Relaxed structures from a DFT study of the reaction Si-O-H* + Sn(NMe2)4 → Si-O-Sn(NMe2)3* + HNMe2 (next cycle's ligand exchange; following O-H* + SiCl4 → O-SiCl3* + HCl and then O-SiCl3* + H2O → O-SiCl2(OH)* + HCl and then O-SiCl2(OH)* + H2O → O-SiCl(OH)2* + HCl and then O-SiCl(OH)2* + H2O → O-Si(OH)3* + HCl; the grafted Si is bonded to one O of the surface) on α-cristobalite SiO2(101) with 4.9 single silanols per nm²

They can include metastable forms, forms that only their symmetry keeps from distorting, and reference structures, such as a clean host or a free molecule. Many lattices were held, and may come from another functional. Learned potentials proposed many of the starting structures, and made any amorphous part.

A slab (8 C, 42 H, 4 N, 67 O, 33 Si and 1 Sn atoms), relaxed in r2SCAN+rVV10 with the first 40 atoms held:
155
Lattice="12.8567 0 0 -2.0524 12.6918 0 0 0 27.5" pbc="T T F"
H 7.08 2.814 6
H 3.353 5.987 6
H -0.375 9.16 6
H 8.755 12.333 6
H 1.73 0.184 6.474
H 10.859 3.357 6.474
H 7.132 6.53 6.474
H 3.405 9.703 6.474
O 5.86 1.102 7.332
O 2.133 4.275 7.332
O 11.262 7.448 7.332
O 7.535 10.621 7.332
Si 6.589 2.542 7.355
Si 2.862 5.715 7.355
Si -0.866 8.888 7.355
Si 8.264 12.061 7.355
Si 2.254 0.294 7.843
O 9.266 0.518 7.774
Si 11.383 3.467 7.843
O 5.539 3.691 7.774
Si 7.656 6.64 7.843
O 1.812 6.864 7.774
Si 3.929 9.813 7.843
O 10.942 10.037 7.774
O 0 2.816 7.898
O 9.129 5.989 7.898
O 5.402 9.162 7.898
O 1.675 12.335 7.898
Si 5.232 0.017 8.345
O 2.383 1.84 8.29
Si 1.505 3.19 8.345
O 11.512 5.013 8.29
Si 10.634 6.363 8.345
O 7.785 8.186 8.29
Si 6.907 9.536 8.345
O 4.058 11.358 8.29
O 7.806 2.577 8.414
O 4.078 5.75 8.414
O 0.351 8.923 8.414
O 9.48 12.096 8.414
Si 9.104 1.719 8.849
O 10.41 2.671 8.869
Si 5.382 4.895 8.85
O 6.682 5.853 8.865
Si 1.65 8.062 8.856
O 2.951 9.022 8.868
Si 10.775 11.24 8.851
O -0.77 12.186 8.87
O 1.563 3.818 9.827
O 10.683 7.008 9.823
O 6.931 10.189 9.823
O 5.219 0.61 9.85
O 8.879 1.149 10.344
O 1.466 7.462 10.346
O 10.522 10.68 10.343
O 5.228 4.327 10.354
O 9.297 5.272 11.208
O 5.482 8.514 11.216
Si 4.637 0.424 11.345
O 0.207 2.093 11.26
Si 0.929 3.539 11.281
Si 10.042 6.709 11.266
Si 6.289 9.915 11.272
O 1.802 11.705 11.464
O -0.138 4.714 11.595
O 8.984 7.874 11.626
O 3.65 1.648 11.702
O 5.277 11.108 11.672
Si 9.458 1.319 11.846
Si 5.743 4.559 11.873
Si 1.957 7.644 11.881
O -0.319 10.174 11.941
Si 11.066 10.826 11.859
O 10.927 0.675 11.957
O 7.207 3.924 12.118
O 3.443 7.049 12.101
O 5.87 6.127 12.242
O 9.58 2.872 12.274
O 2.057 9.206 12.268
O -1.659 12.363 12.339
O 5.872 0.487 12.395
Si 12.446 1.084 12.375
O 2.086 3.628 12.406
Si 8.761 4.26 12.362
O 11.202 6.728 12.395
Si 4.977 7.468 12.353
O 7.466 9.899 12.384
Si 1.177 10.55 12.415
Si -0.346 5.837 12.744
Si 8.773 9.02 12.75
Si 3.426 2.818 12.811
O 4.695 3.819 12.845
O 0.931 6.827 12.834
O 10.06 9.996 12.826
Si 5.103 12.276 12.776
O 8.462 0.531 12.854
O 12.556 1.843 13.79
O 8.998 4.96 13.819
O 5.166 8.169 13.817
O 1.198 10.992 13.952
H 9.918 4.94 14.127
H -0.372 4.17 14.219
O -0.691 5.083 14.15
H 6.067 8.142 14.168
O 8.431 8.326 14.187
O 3.184 2.222 14.291
H 8.738 7.418 14.307
H 4.853 10.67 14.319
O 4.806 11.633 14.252
H 8.87 12.045 14.36
H 12.278 1.348 14.663
H 3.872 1.638 14.68
H 1.891 0.952 15
H 9.959 1.483 15.122
H 10.382 11.468 15.076
H 3.24 12.445 15.086
Si 1.095 11.807 15.344
C 9.423 11.936 15.303
O 1.804 0.065 15.4
O 4.445 0.128 15.388
N 11.685 0.569 15.895
H 8.834 11.268 15.947
C 10.399 1.248 16.1
H 1.354 4.248 16.239
H 9.675 0.627 16.644
H -0.239 3.587 16.638
O 0.989 10.799 16.581
H 10.534 2.176 16.658
H 3.372 2.981 16.877
C 0.799 3.652 16.979
N 1.392 2.336 17.089
H 10.788 10.284 17.07
H 0.308 11.149 17.257
Sn 0.206 0.747 17.442
H 3.197 1.36 17.55
C 2.763 2.364 17.552
H 0.8 4.219 17.926
C 11.057 10.504 18.104
N -0.936 11.69 18.165
H -1.244 9.64 18.49
H 2.869 2.782 18.57
H 8.362 12.576 18.639
H 10.138 10.603 18.701
N 11.856 1.377 18.977
C 10.775 0.537 19.44
C -0.493 11.92 19.543
H 2.191 0.121 19.598
H 0.399 2.778 19.668
H 9.919 1.145 19.774
H 0.106 11.064 19.877
C 12.403 2.199 20.034
H -1.328 12.046 20.248
H 9.01 12.584 20.291
H 11.651 2.914 20.403
H -0.113 1.612 20.906

A slab (8 C, 42 H, 4 N, 67 O, 33 Si and 1 Sn atoms), relaxed in r2SCAN+rVV10 with the first 40 atoms held:
155
Lattice="12.8567 0 0 -2.0524 12.6918 0 0 0 27.5" pbc="T T F"
H 7.08 2.814 6
H 3.353 5.987 6
H -0.375 9.16 6
H 8.755 12.333 6
H 1.73 0.184 6.474
H 10.859 3.357 6.474
H 7.132 6.53 6.474
H 3.405 9.703 6.474
O 5.86 1.102 7.332
O 2.133 4.275 7.332
O 11.262 7.448 7.332
O 7.535 10.621 7.332
Si 6.589 2.542 7.355
Si 2.862 5.715 7.355
Si -0.866 8.888 7.355
Si 8.264 12.061 7.355
Si 2.254 0.294 7.843
O 9.266 0.518 7.774
Si 11.383 3.467 7.843
O 5.539 3.691 7.774
Si 7.656 6.64 7.843
O 1.812 6.864 7.774
Si 3.929 9.813 7.843
O 10.942 10.037 7.774
O 0 2.816 7.898
O 9.129 5.989 7.898
O 5.402 9.162 7.898
O 1.675 12.335 7.898
Si 5.232 0.017 8.345
O 2.383 1.84 8.29
Si 1.505 3.19 8.345
O 11.512 5.013 8.29
Si 10.634 6.363 8.345
O 7.785 8.186 8.29
Si 6.907 9.536 8.345
O 4.058 11.358 8.29
O 7.806 2.577 8.414
O 4.078 5.75 8.414
O 0.351 8.923 8.414
O 9.48 12.096 8.414
Si 9.104 1.72 8.849
Si 5.381 4.896 8.849
O 10.41 2.67 8.869
O 6.682 5.853 8.864
Si 1.649 8.061 8.855
O 2.951 9.022 8.867
Si 10.776 11.24 8.852
O -0.769 12.186 8.869
O 1.572 3.818 9.825
O 10.691 7.014 9.819
O 6.936 10.192 9.822
O 5.205 0.601 9.854
O 8.872 1.155 10.345
O 1.464 7.448 10.34
O 10.524 10.691 10.348
O 5.226 4.326 10.351
O 9.306 5.273 11.191
O 5.482 8.528 11.214
O 0.245 2.092 11.287
Si 0.949 3.546 11.284
Si 10.049 6.71 11.259
Si 6.298 9.923 11.273
Si 4.651 0.437 11.363
O 1.825 11.72 11.535
O -0.133 4.714 11.579
O 8.987 7.87 11.62
O 3.668 1.665 11.721
O 5.295 11.122 11.676
Si 9.471 1.328 11.839
O 10.943 0.691 11.919
Si 5.749 4.568 11.866
Si 1.963 7.636 11.871
O -0.305 10.188 11.93
Si 11.077 10.832 11.862
O 7.213 3.928 12.101
O 3.45 7.039 12.085
O 5.887 6.139 12.221
O 2.067 9.2 12.242
O 9.59 2.881 12.271
Si 8.765 4.266 12.346
Si 4.981 7.471 12.341
O 5.911 0.522 12.382
Si 12.45 1.088 12.387
O 2.107 3.662 12.404
O 11.208 6.724 12.39
O 7.478 9.897 12.383
Si 1.187 10.538 12.442
O -1.665 12.363 12.368
Si -0.339 5.831 12.732
Si 8.784 9.014 12.747
Si 3.438 2.838 12.824
O 0.936 6.823 12.831
O 10.078 9.981 12.823
Si 5.124 12.294 12.776
O 8.493 0.535 12.861
O 4.706 3.845 12.851
O 12.497 1.854 13.807
O 8.994 4.979 13.801
O 5.16 8.161 13.811
O 1.187 10.892 13.998
H -0.455 4.104 14.117
H 9.91 4.956 14.119
O -0.67 5.051 14.132
H 6.06 8.143 14.166
O 8.453 8.315 14.184
O 3.192 2.265 14.307
H 8.727 7.393 14.277
H 4.83 10.694 14.321
O 4.811 11.657 14.25
H 8.501 12.278 14.363
H 3.759 1.525 14.634
H 12.24 1.312 14.665
H 10.008 11.436 14.752
H 3.209 12.475 15.039
C 9.171 11.984 15.182
O 4.394 0.124 15.323
Si 1.12 11.7 15.405
O -0.27 12.486 15.548
H 10.06 1.748 15.566
H 1.696 2.029 15.7
H -1.439 10.035 15.755
H 8.606 11.307 15.84
N 11.709 0.484 15.886
H -0.246 3.247 16.305
C 10.579 1.259 16.403
H 1.208 4.258 16.434
N 1.523 2.18 16.702
O 1.37 10.696 16.65
H 3.385 3.185 16.759
C 0.69 3.385 16.845
C 11.219 9.775 16.798
H 9.843 0.627 16.919
H 10.146 9.549 16.898
H -1.081 8.852 17.015
Sn 0.512 0.145 17.103
H 10.918 2.021 17.107
H 3.455 1.47 17.192
H 0.541 10.672 17.204
C 2.866 2.382 17.289
N -1.192 10.842 17.693
H 0.465 3.555 17.899
H 2.774 2.652 18.341
H 8.974 12.275 18.639
N 12.648 0.914 18.883
C -1.382 10.467 19.084
H -0.743 9.606 19.326
H 10.437 10.179 19.319
C 11.482 0.225 19.401
H 1.412 2.067 19.565
H 10.713 0.948 19.718
H -1.1 11.289 19.746
C 0.535 1.545 19.947
H 9.659 12.279 20.269
H -0.092 2.29 20.462
H 0.881 0.833 20.718

A slab (8 C, 42 H, 4 N, 67 O, 33 Si and 1 Sn atoms), relaxed in r2SCAN+rVV10 with the first 40 atoms held:
155
Lattice="12.8567 0 0 -2.0524 12.6918 0 0 0 27.5" pbc="T T F"
H 7.08 2.814 6
H 3.353 5.987 6
H -0.375 9.16 6
H 8.755 12.333 6
H 1.73 0.184 6.474
H 10.859 3.357 6.474
H 7.132 6.53 6.474
H 3.405 9.703 6.474
O 5.86 1.102 7.332
O 2.133 4.275 7.332
O 11.262 7.448 7.332
O 7.535 10.621 7.332
Si 6.589 2.542 7.355
Si 2.862 5.715 7.355
Si -0.866 8.888 7.355
Si 8.264 12.061 7.355
Si 2.254 0.294 7.843
O 9.266 0.518 7.774
Si 11.383 3.467 7.843
O 5.539 3.691 7.774
Si 7.656 6.64 7.843
O 1.812 6.864 7.774
Si 3.929 9.813 7.843
O 10.942 10.037 7.774
O 0 2.816 7.898
O 9.129 5.989 7.898
O 5.402 9.162 7.898
O 1.675 12.335 7.898
Si 5.232 0.017 8.345
O 2.383 1.84 8.29
Si 1.505 3.19 8.345
O 11.512 5.013 8.29
Si 10.634 6.363 8.345
O 7.785 8.186 8.29
Si 6.907 9.536 8.345
O 4.058 11.358 8.29
O 7.806 2.577 8.414
O 4.078 5.75 8.414
O 0.351 8.923 8.414
O 9.48 12.096 8.414
Si 9.105 1.72 8.848
O 10.41 2.673 8.867
Si 5.381 4.895 8.851
O 6.682 5.852 8.864
Si 1.649 8.062 8.854
O 2.951 9.021 8.867
Si 10.776 11.239 8.852
O -0.771 12.187 8.868
O 5.227 0.626 9.843
O 1.544 3.808 9.831
O 10.687 7.014 9.819
O 6.926 10.189 9.823
O 8.893 1.149 10.344
O 1.457 7.458 10.341
O 10.536 10.676 10.347
O 5.22 4.329 10.354
O 9.281 5.292 11.198
O 5.468 8.518 11.211
Si 4.61 0.426 11.321
O 0.174 2.113 11.306
Si 0.913 3.55 11.291
Si 10.033 6.725 11.257
Si 6.273 9.92 11.269
O 1.762 11.709 11.383
O -0.14 4.741 11.597
O 8.979 7.899 11.601
O 3.627 1.654 11.676
O 5.264 11.119 11.663
Si 9.446 1.336 11.853
Si 5.729 4.559 11.876
Si 1.947 7.656 11.874
Si 11.059 10.834 11.87
O 10.908 0.688 12.013
O -0.33 10.18 12.001
O 7.198 3.935 12.115
O 3.429 7.054 12.096
O 5.851 6.129 12.245
O 2.058 9.224 12.234
O 9.573 2.893 12.267
O -1.667 12.371 12.341
O 5.822 0.462 12.398
Si 12.433 1.089 12.422
O 2.082 3.642 12.403
Si 8.751 4.279 12.354
O 11.185 6.745 12.394
Si 4.962 7.474 12.35
O 7.445 9.902 12.386
Si 1.188 10.573 12.389
Si -0.357 5.861 12.746
Si 8.757 9.026 12.74
O 8.414 0.569 12.84
Si 3.411 2.812 12.802
O 4.689 3.804 12.844
O 0.913 6.86 12.835
O 10.032 10.018 12.832
Si 5.077 12.283 12.771
O 8.988 4.989 13.807
O 5.145 8.181 13.81
O -0.269 1.784 13.861
O 1.312 11.074 13.901
H 9.906 4.968 14.123
O -0.711 5.117 14.155
H 6.04 8.152 14.176
O 8.427 8.305 14.167
O 3.144 2.192 14.266
H -0.368 4.216 14.255
H 8.707 7.385 14.259
H 4.808 10.679 14.314
O 4.822 11.643 14.254
H 10.094 0.119 14.638
H 12.282 1.267 14.747
H 3.834 1.64 14.691
H 9.271 11.554 14.835
H 1.743 0.74 14.861
H 3.269 12.523 15.136
H 11.158 10.4 15.169
Si 1.165 11.795 15.345
O 4.464 0.169 15.449
C 8.701 12.321 15.363
O -0.253 12.63 15.409
H 10.308 2.22 15.737
N 11.664 0.628 15.95
H -1.193 8.895 15.941
H 9.986 9.454 16.112
C 11.033 9.786 16.063
H 8.058 11.838 16.112
C 10.873 1.724 16.536
H 1.198 2.471 16.577
O 1.139 10.748 16.551
H 0.191 10.642 16.923
H 2.806 1.877 17.015
H 11.533 2.461 17.003
H 10.159 1.369 17.291
N -1.39 10.525 17.251
C 1.838 2.204 17.423
Sn 10.798 12.488 17.486
H 2.015 3.117 18.009
H 8.648 10.518 18.209
N 1.205 1.209 18.269
H -0.742 8.86 18.337
C -1.454 9.687 18.449
H 10.408 9.254 18.622
H 7.474 11.741 18.728
H 3.012 0.29 18.969
C 8.445 11.274 18.974
N 9.52 12.236 19.055
C 2.086 0.763 19.337
H -1.178 10.26 19.336
H 10.354 1.129 19.791
H 8.312 10.745 19.931
H 1.569 0.051 19.988
C 11.3 0.6 20.005
H 12.106 1.336 20.001
H 2.377 1.623 19.955
H 11.213 0.191 21.025

A slab (8 C, 42 H, 4 N, 67 O, 33 Si and 1 Sn atoms), relaxed in r2SCAN+rVV10 with the first 40 atoms held:
155
Lattice="12.8567 0 0 -2.0524 12.6918 0 0 0 27.5" pbc="T T F"
H 7.08 2.814 6
H 3.353 5.987 6
H -0.375 9.16 6
H 8.755 12.333 6
H 1.73 0.184 6.474
H 10.859 3.357 6.474
H 7.132 6.53 6.474
H 3.405 9.703 6.474
O 5.86 1.102 7.332
O 2.133 4.275 7.332
O 11.262 7.448 7.332
O 7.535 10.621 7.332
Si 6.589 2.542 7.355
Si 2.862 5.715 7.355
Si -0.866 8.888 7.355
Si 8.264 12.061 7.355
Si 2.254 0.294 7.843
O 9.266 0.518 7.774
Si 11.383 3.467 7.843
O 5.539 3.691 7.774
Si 7.656 6.64 7.843
O 1.812 6.864 7.774
Si 3.929 9.813 7.843
O 10.942 10.037 7.774
O 0 2.816 7.898
O 9.129 5.989 7.898
O 5.402 9.162 7.898
O 1.675 12.335 7.898
Si 5.232 0.017 8.345
O 2.383 1.84 8.29
Si 1.505 3.19 8.345
O 11.512 5.013 8.29
Si 10.634 6.363 8.345
O 7.785 8.186 8.29
Si 6.907 9.536 8.345
O 4.058 11.358 8.29
O 7.806 2.577 8.414
O 4.078 5.75 8.414
O 0.351 8.923 8.414
O 9.48 12.096 8.414
Si 9.104 1.72 8.849
O 10.41 2.671 8.868
Si 5.381 4.895 8.851
O 6.682 5.853 8.863
Si 1.649 8.062 8.856
O 2.951 9.022 8.867
Si 10.775 11.239 8.85
O -0.77 12.185 8.869
O 1.562 3.825 9.823
O 10.687 7.012 9.82
O 6.934 10.193 9.821
O 5.214 0.602 9.852
O 8.88 1.15 10.345
O 1.464 7.465 10.347
O 10.521 10.678 10.342
O 5.226 4.328 10.354
O 9.301 5.275 11.201
O 5.484 8.522 11.21
O 0.227 2.092 11.263
Si 0.933 3.546 11.278
Si 10.047 6.711 11.263
Si 6.293 9.921 11.271
Si 4.643 0.433 11.352
O 1.811 11.717 11.508
O -0.142 4.714 11.592
O 8.988 7.876 11.621
O 3.658 1.664 11.694
O 5.284 11.118 11.669
Si 9.467 1.325 11.844
O 10.939 0.689 11.95
Si 5.746 4.565 11.872
Si 1.957 7.645 11.881
O -0.312 10.177 11.935
Si 11.071 10.826 11.855
O 7.211 3.931 12.111
O 3.446 7.052 12.09
O 5.875 6.135 12.234
O 9.582 2.878 12.274
Si 4.979 7.474 12.345
O 2.058 9.207 12.273
O -1.653 12.362 12.336
O 5.89 0.51 12.386
Si 12.458 1.088 12.379
O 2.096 3.65 12.396
Si 8.765 4.267 12.356
O 11.205 6.728 12.394
O 7.471 9.901 12.382
Si 1.177 10.548 12.437
Si -0.345 5.834 12.745
Si 8.778 9.02 12.747
Si 3.429 2.831 12.804
O 4.701 3.827 12.849
O 0.934 6.823 12.831
O 10.066 9.995 12.825
Si 5.11 12.287 12.773
O 8.477 0.531 12.856
O -0.279 1.824 13.803
O 9 4.972 13.812
O 5.165 8.178 13.808
O 1.174 10.961 13.983
H 9.918 4.948 14.127
H -0.379 4.164 14.221
O -0.692 5.08 14.151
H 6.062 8.142 14.171
O 8.442 8.322 14.184
O 4.796 11.644 14.245
O 3.162 2.222 14.274
H 8.73 7.406 14.288
H 4.853 10.683 14.32
H 8.587 12.173 14.3
H 12.221 1.327 14.682
H 3.837 1.624 14.666
H 1.766 0.851 14.835
H 10.106 11.489 14.895
H 3.209 12.452 15.055
H 9.84 1.567 15.151
C 9.193 12 15.199
O 1.756 0.047 15.384
O 4.416 0.139 15.357
Si 1.065 11.818 15.354
N 11.58 0.598 15.817
H 1.29 3.123 15.869
H 8.614 11.342 15.861
C 10.353 1.356 16.098
H 10.924 10.171 16.391
H 10.59 2.311 16.576
O 0.99 10.856 16.63
H 9.654 0.812 16.746
H -0.197 3.405 16.812
C 0.881 3.227 16.886
H 3.137 1.817 16.972
H 0.212 11.094 17.237
H 1.327 4.13 17.327
Sn -0.05 0.48 17.534
C 10.989 10.121 17.479
N 1.158 2.085 17.747
H -1.235 9.26 17.728
C 2.587 1.874 17.92
H 9.986 9.928 17.886
N -1.24 11.335 18.013
H 2.783 0.952 18.476
H 3.009 2.707 18.499
H 9.489 0.091 18.925
H 8.66 11.499 18.91
N 11.519 0.741 19.093
H 10.282 2.481 19.146
C 8.413 12.475 19.34
H 12.03 2.747 19.395
C -1.035 11.206 19.46
C 11.203 2.061 19.592
H -0.349 10.37 19.646
H -0.584 12.114 19.868
H 10.891 11.019 20.013
H 8.265 12.327 20.422
H 11.044 2.033 20.682

A slab (8 C, 42 H, 4 N, 67 O, 33 Si and 1 Sn atoms), relaxed in r2SCAN+rVV10 with the first 40 atoms held:
155
Lattice="12.8567 0 0 -2.0524 12.6918 0 0 0 27.5" pbc="T T F"
H 7.08 2.814 6
H 3.353 5.987 6
H -0.375 9.16 6
H 8.755 12.333 6
H 1.73 0.184 6.474
H 10.859 3.357 6.474
H 7.132 6.53 6.474
H 3.405 9.703 6.474
O 5.86 1.102 7.332
O 2.133 4.275 7.332
O 11.262 7.448 7.332
O 7.535 10.621 7.332
Si 6.589 2.542 7.355
Si 2.862 5.715 7.355
Si -0.866 8.888 7.355
Si 8.264 12.061 7.355
Si 2.254 0.294 7.843
O 9.266 0.518 7.774
Si 11.383 3.467 7.843
O 5.539 3.691 7.774
Si 7.656 6.64 7.843
O 1.812 6.864 7.774
Si 3.929 9.813 7.843
O 10.942 10.037 7.774
O 0 2.816 7.898
O 9.129 5.989 7.898
O 5.402 9.162 7.898
O 1.675 12.335 7.898
Si 5.232 0.017 8.345
O 2.383 1.84 8.29
Si 1.505 3.19 8.345
O 11.512 5.013 8.29
Si 10.634 6.363 8.345
O 7.785 8.186 8.29
Si 6.907 9.536 8.345
O 4.058 11.358 8.29
O 7.806 2.577 8.414
O 4.078 5.75 8.414
O 0.351 8.923 8.414
O 9.48 12.096 8.414
Si 5.381 4.896 8.849
Si 9.105 1.72 8.853
O 10.41 2.672 8.867
O 6.682 5.852 8.864
Si 1.649 8.062 8.855
O 2.951 9.021 8.867
Si 10.777 11.242 8.855
O -0.768 12.186 8.867
O 1.561 3.808 9.829
O 10.695 7.012 9.816
O 6.922 10.187 9.823
O 5.209 0.602 9.854
O 1.453 7.463 10.343
O 8.895 1.158 10.354
O 5.214 4.328 10.35
O 10.534 10.715 10.362
O 9.266 5.283 11.175
Si 10.02 6.716 11.241
O 5.422 8.533 11.196
Si 4.613 0.427 11.345
O 0.188 2.08 11.263
Si 0.906 3.531 11.274
Si 6.252 9.922 11.261
O 1.762 11.716 11.474
O -0.161 4.716 11.557
O 8.96 7.889 11.56
O 5.26 11.134 11.65
O 3.634 1.664 11.686
Si 9.44 1.344 11.869
Si 5.716 4.576 11.87
Si 1.924 7.648 11.883
Si 11.03 10.847 11.897
O 10.908 0.711 12.03
O -0.355 10.2 12.021
O 7.18 3.946 12.12
O 3.408 7.054 12.112
O 5.841 6.148 12.225
O 9.553 2.903 12.284
Si 8.734 4.29 12.347
Si 4.942 7.485 12.343
O 2.019 9.212 12.268
O 5.839 0.486 12.404
Si 12.43 1.112 12.426
O 2.058 3.631 12.406
O 11.166 6.722 12.384
O 7.414 9.875 12.386
Si 1.159 10.565 12.445
O -1.701 12.375 12.421
Si -0.378 5.827 12.716
Si 8.73 8.996 12.719
Si 3.404 2.828 12.799
O 4.666 3.838 12.841
O 0.89 6.826 12.823
O 9.996 9.993 12.81
Si 5.082 12.286 12.771
O 8.424 0.561 12.856
O -0.275 1.95 13.787
O 8.969 5.03 13.789
O 5.145 8.191 13.802
O 1.245 11.01 13.981
H -0.487 4.082 14.064
O -0.715 5.028 14.101
H 9.886 5.004 14.107
O 8.394 8.22 14.115
H 8.64 7.284 14.156
H 6.047 8.152 14.153
O 4.806 11.626 14.242
O 3.171 2.211 14.277
H 4.834 10.662 14.303
H 8.996 11.814 14.606
H 3.883 1.652 14.662
H -0.278 1.716 14.81
H 1.924 0.881 14.911
H -1.553 10.388 14.98
H 3.302 12.487 15.092
O 4.504 0.171 15.383
H 8.205 10.446 15.411
Si 1.175 11.824 15.376
O 1.882 0.081 15.467
C 8.748 11.384 15.591
H 10.222 9.191 15.705
H 11.112 3.297 15.833
C 10.798 10.1 15.913
H 0.616 3.719 15.993
H 8.056 12.066 16.097
H 10.436 1.717 16.266
N 12.545 1.86 16.362
N 9.9 11.115 16.439
C 11.206 2.447 16.52
H 1.715 2.45 16.53
H -1.286 9.856 16.645
O 1.127 10.821 16.621
C 0.717 2.864 16.672
H 0.522 11.203 17.347
Sn 12.735 0.023 17.376
H 11.011 2.811 17.536
H 0.633 3.252 17.698
H 2.877 1.031 17.911
N -0.436 12.097 18.369
H 8.421 11.126 18.631
C 2.545 0.459 18.78
N 11.352 0.322 18.85
H 3.433 0.001 19.233
H -1.523 10.491 19.202
H 12.196 2.164 19.419
C 8.499 11.927 19.37
H 2.116 1.154 19.518
C -0.827 11.274 19.517
H 7.481 12.275 19.605
C 11.55 1.375 19.818
H 0.065 10.789 19.932
H 10.593 1.846 20.097
H 8.916 11.496 20.298
H -1.305 11.853 20.321
H 12.013 1.016 20.757

A slab (8 C, 42 H, 4 N, 67 O, 33 Si and 1 Sn atoms), relaxed in r2SCAN+rVV10 with the first 40 atoms held:
155
Lattice="12.8567 0 0 -2.0524 12.6918 0 0 0 27.5" pbc="T T F"
H 7.08 2.814 6
H 3.353 5.987 6
H -0.375 9.16 6
H 8.755 12.333 6
H 1.73 0.184 6.474
H 10.859 3.357 6.474
H 7.132 6.53 6.474
H 3.405 9.703 6.474
O 5.86 1.102 7.332
O 2.133 4.275 7.332
O 11.262 7.448 7.332
O 7.535 10.621 7.332
Si 6.589 2.542 7.355
Si 2.862 5.715 7.355
Si -0.866 8.888 7.355
Si 8.264 12.061 7.355
Si 2.254 0.294 7.843
O 9.266 0.518 7.774
Si 11.383 3.467 7.843
O 5.539 3.691 7.774
Si 7.656 6.64 7.843
O 1.812 6.864 7.774
Si 3.929 9.813 7.843
O 10.942 10.037 7.774
O 0 2.816 7.898
O 9.129 5.989 7.898
O 5.402 9.162 7.898
O 1.675 12.335 7.898
Si 5.232 0.017 8.345
O 2.383 1.84 8.29
Si 1.505 3.19 8.345
O 11.512 5.013 8.29
Si 10.634 6.363 8.345
O 7.785 8.186 8.29
Si 6.907 9.536 8.345
O 4.058 11.358 8.29
O 7.806 2.577 8.414
O 4.078 5.75 8.414
O 0.351 8.923 8.414
O 9.48 12.096 8.414
Si 5.383 4.896 8.849
Si 1.652 8.066 8.847
Si 10.774 11.235 8.847
Si 9.105 1.719 8.852
O 10.41 2.671 8.867
O 6.681 5.855 8.864
O 2.952 9.026 8.865
O -0.774 12.188 8.871
O 5.223 0.626 9.844
O 10.69 7.032 9.806
O 6.941 10.198 9.817
O 1.505 3.777 9.855
O 1.489 7.466 10.336
O 10.522 10.625 10.319
O 8.897 1.152 10.35
O 5.235 4.329 10.354
O 9.326 5.282 11.188
Si 10.048 6.732 11.245
O 5.483 8.539 11.211
Si 4.628 0.449 11.334
Si 6.297 9.937 11.266
O 0.164 2.156 11.449
Si 0.915 3.584 11.351
O 1.746 11.756 11.424
O 8.964 7.884 11.582
O 3.668 1.695 11.695
O -0.109 4.794 11.671
O 5.289 11.135 11.654
Si 11.08 10.771 11.827
Si 9.466 1.327 11.859
Si 5.775 4.579 11.862
Si 1.992 7.703 11.854
O -0.303 10.12 11.923
O 10.926 0.664 11.988
O 7.239 3.947 12.1
O 3.459 7.071 12.106
O 5.897 6.152 12.216
O 2.126 9.274 12.201
O -1.621 12.321 12.245
O 9.607 2.884 12.269
Si 8.796 4.276 12.348
Si 4.997 7.485 12.345
O 5.852 0.477 12.395
Si 12.448 1.002 12.432
O 2.127 3.676 12.425
O 11.201 6.79 12.367
O 7.468 9.909 12.383
Si 1.182 10.575 12.378
Si 8.768 9.01 12.728
Si 3.463 2.859 12.81
Si -0.33 5.949 12.794
O 0.941 6.962 12.828
O 10.063 9.979 12.816
Si 5.1 12.289 12.77
O 8.44 0.564 12.852
O 4.735 3.854 12.854
O 9.025 4.998 13.798
O 5.188 8.166 13.819
O 1.193 11.012 13.914
O 12.559 1.481 13.973
O 8.426 8.27 14.145
H 9.927 4.949 14.153
H 8.679 7.337 14.199
H 6.096 8.158 14.158
O 4.812 11.626 14.237
O 3.257 2.255 14.302
O -0.603 5.346 14.254
H 4.886 10.666 14.306
H 0.138 0.862 14.576
H 3.965 1.678 14.669
H -0.225 8.256 14.679
H 2.705 6.092 14.839
H -1.225 9.692 14.941
H 2.127 1 14.991
H 0.087 5.574 15.001
H 3.311 12.425 15.104
H 10.934 8.091 15.197
C -1.005 8.685 15.314
Si 1.156 11.824 15.326
O 1.907 0.124 15.365
O 4.514 0.129 15.371
H 1.997 7.625 15.371
C 2.268 6.617 15.698
H 1.862 3.967 15.789
N 1.083 5.885 16.171
H 11.217 4.658 16.346
H 3.042 6.698 16.475
O 1.177 10.79 16.544
C 1.463 4.541 16.634
H 0.586 9.965 16.584
N -0.544 8.777 16.703
H 9.707 5.469 16.814
H 0.591 4.013 17.025
C 10.598 4.941 17.2
H -1.666 10.494 17.168
H 2.235 4.572 17.416
H 10.326 8.977 17.501
C 11.311 9.466 17.532
Sn -0.015 6.965 17.575
H 10.243 4.017 17.677
N 11.35 5.732 18.158
H 1.508 9.396 18.612
H -1.205 9.513 18.571
H 9.64 6.668 19.032
H 2.842 8.346 19.128
C 10.553 6.117 19.31
N 0.888 7.498 19.299
C 1.797 8.631 19.335
H 10.237 5.221 19.863
H 11.135 6.744 19.99
H 2.286 6.071 20.062
H 0.572 5.602 20.154
C 1.262 6.448 20.229
H 1.776 9.09 20.334
H 1.219 6.827 21.26
